Simulation summary

## BiInGa$_{2}$O$_{6}$ [#164]
r²SCAN results
calculated smallest direct gap: 2.212 eV